Calculated properties

ωB97M-V//ωB97X-D3(BJ) predicts that the gas-phase dissociative electron attachment e⁻ + Rh(CO)(PMe3) → Rh(PMe3)⁻ + CO (remark: not checked against measurements) has a thermochemical threshold energy at 0 K of 1.65 eV.

r2SCAN+rVV10//rev-vdW-DF2 gives surface decomposition of CH2OH* to CHOH* + H* on the Al termination of θ-CuAl2(001) (remark: the same calculation in rev-vdW-DF2 missed its lab check) an activation barrier from the adsorbed reactant of 1.47 eV.

HSE06-D3//r2SCAN+rVV10 predicts that RuO4 adsorbate on a clean InP(110) substrate (coverage 0.68 per nm², reacted: split into RuO3 (on In and P) and O (on In and P), 1 Ru-O bond opened) (remark: the same calculation in r2SCAN+rVV10 missed its lab check; other products may be lower) has a reactive adsorption energy from the gas (negative if exothermic) of -5.72 eV.

r2SCAN+rVV10 predicts that the reaction SiH2* → SiH* + H* (decomposition of an adsorbed fragment; the group's H moves to a surface Si atom that is two bonds from its site) bridging the two atoms of one dimer (Si and Si) on otherwise clean silicon (001) surface with 2×1 periodicity and a single phosphorus atom immediately below the reaction site (periodic surface cell, 2.36 nm²) has a length of the new H-Si bond in the product of 1.50 Å.

r2SCAN-D4//ωB97X-D3(BJ) predicts that the gas-phase ion-pair dissociation e⁻ + ZnH(CF3) → Zn(CF3)⁺ + H⁻ + e⁻ (remark: not checked against measurements) has a thermochemical threshold energy at 0 K of 10.82 eV.

RPBE gives Ag substituting for Ti at the (011) twin boundary in C54 TiSi2 (one solute atom per 1.13 nm², with a the shortest axis and c the longest) (remark: not checked against measurements) a segregation energy from a substitutional site in bulk TiSi2 (negative if bound) (most stable site) of -0.49 eV.

RPBE predicts that H at the coincidence interface of Mo(110) with bcc Ta(110) (one solute atom per 0.63 nm², matched at 9:8 surface cells, rotated by 19.5°, Ta strained by 1.1% and 1.1%) (remark: the same calculation in r2SCAN missed its lab check; an idealized interface, with no sites tried inside the Ta; an atom of the conductor has entered the other material) has a Rice-Wang change in the work of separation per solute atom (negative if embrittling) (solute on the Ta fracture surface) of -0.99 eV.

ωB97X-D3(BJ) gives gaseous SiH(SiH3)2⁺ (singlet, cation of: hydridobis(silyl)silicon) a Hirshfeld charge on the central Si atom of 0.49 e, a Hirshfeld charge on the lone H on the central Si of -0.01 e and a Hirshfeld charge on each silyl ligand of 0.26 e.

r²SCAN predicts that a Ga atom (bonded to 5 O; 3.32 Å from the defect) at an O vacancy holding one H (charge -1; as H on metal; the missing O was bonded to 3 Ga; nearest metals Ga at 1.1 Å, Ga at 1.6 Å, Ga at 2.5 Å, Ga at 3.1 Å and Ga at 3.4 Å) in amorphous Ga2O3 (a-Ga2O3) (remark: not checked against measurements; a learned potential made the glass; metals trap two of the electrons, and in HSE06 such forms are almost never as stable as charge +1; without the cell's charged background, about 0.2 eV higher per unit of positive charge; with the core hole its sign may differ) has an initial-state Ga 1s binding-energy shift (relative to its element's mean in the defect-free film) of 0.14 eV and an initial-state Ga 1s binding-energy shift (relative to the same atom without the defect) of 0.17 eV.

r2SCAN with HSE06 band edges gives Cr on Hf's site in HfO2 (Pca21) (remark: less sure for a partly filled d or f shell; a charge may not be stable; the carriers may be the host's own; the host's gap may be too narrow; this method missed its lab check) a transition level above valence band (-2/-4) of 5.86 eV and a transition level below conduction band (-2/-4) of 0.23 eV.

r2SCAN+rVV10 predicts that rutile-structured TiO2 with 2 aluminum substituted for titanium and 1 missing oxygen atom per 16 formula units (lowest arrangement found, (001) film at 0% biaxial strain, space group Fmm2) (remark: not checked against measurements) has a share of O in the valence band edge of 0.98, a share of Ti in the conduction band edge of 0.95 and a share of O in the conduction band edge of 0.05.

r2SCAN+rVV10 gives the reaction Ru(EtCp)2 → C14H17Ru* + H* (by C-H scission; Ru(EtCp)2 = bis(ethylcyclopentadienyl)ruthenium) at a full inhibitor layer of bis(dimethylamino)dimethylsilane (bound by SiMe2(NMe2)2 → SiC6H17N2* + ½ H2; 2.0 per nm²), less one molecule per cell, on bare molybdenum(110) (simulation cell cross-section 1.54 nm²) (remark: not checked against measurements; the inhibitors move aside, over an unknown barrier) a reaction energy (from the separated reactants to the adsorbed products) of -2.30 eV.

r2SCAN+rVV10 gives the reaction P=O + NH3 → P(NH2)-OH of one molecule with one P=O bond in Si28B6P4O75 glass (a borophosphosilicate with Si, B and P in the atomic proportions 14:3:2) (at one 1.45 Å bond picked for a low transition state, with the attacked P bonded to O at 1.45, O at 1.56, O at 1.57 and O at 1.58 Å, and the double bond's O to P at 1.45 Å, the 2nd of 2 such) (remark: barely checked against measurements; the glass is a bond-switching model; probably about 0.2 eV too low, to judge by coupled cluster on molecules) a transition-state energy (relative to the free gas and the empty glass) of 0.97 eV and an activation barrier (from the molecule's lowest state beside the bond) of 1.43 eV.

PBEsol on r2SCAN geometries gives substitutional Mo on the Ru sublattice at an anti-phase boundary on (110) in cubic ruthenium monoaluminide (#221) (1/2[1-11] shift, after a sideways translation away from the ideal geometry) (remark: not checked against measurements; the reference site may not be converged) a segregation energy (on the site nearest the fault plane, negative if bound) of -0.415 eV.

r2SCAN+rVV10//rev-vdW-DF2 predicts that Al(acac)I2(ads) on NiAl(110) terminated by a mixed Al/Ni layer (acac: acetylacetonate) (remark: the same calculation in rev-vdW-DF2 missed its lab check) has an adsorption energy (negative if bound) of -1.36 eV and a formation energy (against Al(s), CH4(g), H2O(g), HI(g) and H2(g)) of 0.51 eV.

HSE06 gives F on O's site in amorphous In-Zn oxide (In:Zn = 2:1) (at an O site originally bonded to Zn at 2.07 Å, Zn at 2.10 Å, In at 2.17 Å, In at 2.32 Å) (remark: a learned potential made the glass; not checked against measurements; one site in one model; in a larger cell the conduction band may take its electrons; includes a lasting rearrangement of the glass) a transition level below conduction band (+1/-1) of -1.54 eV.